Computed values

We ran PBEsol on trigonal HgSeSn (#156) and found that its a is 4.135 angstrom, its length of lattice vector c is 5.341 angstrom, its ρ is 8.361 g/cm³ and its average nearest-neighbour interatomic distance is 2.909 angstrom.

We ran r2SCAN on monoclinic C3Si3Sn2 (#6) (ε_biax = +0.5% in the (100) plane) and found that its a is 5.008 angstrom, its length of lattice vector b is 3.156 angstrom, its length of lattice vector c is 7.719 angstrom, its ρ is 4.884 g/cm³, its average nearest-neighbour interatomic distance is 1.969 angstrom and its shortest Sn–neighbor distance in the first coordination shell is 2.343 angstrom.

We ran HSE06 on rhombohedral AgAuCl6 (#148) and found that its a is 6.386 angstrom, its length of lattice vector c is 17.21 angstrom, its ρ is 4.241 g/cm³, its average nearest-neighbour interatomic distance is 2.387 angstrom, its shortest Ag–neighbor distance in the first coordination shell is 2.728 angstrom and its largest Ag–ligand distance in the first coordination shell is 2.728 angstrom.

When orthorhombic Al3Ga3P4Sb2 (#25) is calculated with r2SCAN, the a is 4.020 angstrom, the length of lattice vector b is 12.07 angstrom, the length of lattice vector c is 5.684 angstrom, the ρ is 3.958 g/cm³ and the average nearest-neighbour interatomic distance is 2.412 angstrom.

When MoN (hexagonal) is measured, the density is 9.2 g/cm³ (298 K). When orthorhombic MoN (molybdenum mononitride) (#62) is calculated with r2SCAN, the a is 5.616 angstrom, the length of lattice vector b is 2.854 angstrom, the length of lattice vector c is 5.020 angstrom, the ρ is 9.078 g/cm³ and the average nearest-neighbour interatomic distance is 2.145 angstrom.

We ran r2SCAN on tetragonal HgNaPS4 (#82) and found that its a is 6.407 angstrom, its length of lattice vector c is 9.151 angstrom, its ρ is 3.384 g/cm³ and its average nearest-neighbour interatomic distance is 2.222 angstrom.

When orthorhombic CoMn (#51) is calculated with r2SCAN, the a is 3.891 angstrom, the length of lattice vector b is 2.413 angstrom, the length of lattice vector c is 4.287 angstrom, the ρ is 9.397 g/cm³, the average nearest-neighbour interatomic distance is 2.393 angstrom and the shortest Co–neighbor distance in the first coordination shell is 2.395 angstrom.

When monoclinic GeTe2 (germanium ditelluride) (#14) is calculated with r2SCAN+D3(BJ), the a is 7.249 angstrom, the length of lattice vector b is 8.379 angstrom, the length of lattice vector c is 6.964 angstrom, the ρ is 5.427 g/cm³, the average nearest-neighbour interatomic distance is 2.598 angstrom and the cell angle beta (conventional cell) is 108.5 °.

When rhombohedral S2Se2Sn5Te (#160) (ε_biax = +2.4% in the (10-10) plane) is calculated with r2SCAN, the a is 4.199 angstrom, the length of lattice vector c is 54.95 angstrom, the ρ is 5.491 g/cm³ and the strain component in the direction normal to (10-10) is -1.820 %.

When Ir2In2B (Immm) (at 4.5 GPa) is calculated with r2SCAN, the a is 3.288 angstrom, the length of lattice vector b is 5.554 angstrom, the length of lattice vector c is 8.509 angstrom, the ρ is 13.36 g/cm³, the average nearest-neighbour interatomic distance is 2.389 angstrom and the shortest Ir–neighbor distance in the first coordination shell is 2.111 angstrom.

Experimentally, TiAl3 (Pm-3m) has a = 3.967 Å (metastable L1_2, AuCu3 type, made by mechanical alloying). Experimentally, TiAl3 (tetragonal, I4/mmm) has a density of 3.37 g/cm³. When cubic titanium trialuminide is calculated with r2SCAN, the a is 3.956 angstrom, the ρ is 3.456 g/cm³, the average nearest-neighbour interatomic distance is 2.797 angstrom, the shortest Ti–neighbor distance in the first coordination shell is 2.797 angstrom and the largest Ti–ligand distance in the first coordination shell is 2.797 angstrom.

We ran r2SCAN on rhombohedral C2Cr2Nb (#166) (+0.75% uniaxial deformation along [1-100]) and found that its a is 2.987 angstrom, its length of lattice vector c is 20.53 angstrom, its ρ is 6.966 g/cm³, its average nearest-neighbour interatomic distance is 2.009 angstrom, its shortest Cr–neighbor distance in the first coordination shell is 1.953 angstrom and its largest Cr–ligand distance in the first coordination shell is 1.955 angstrom.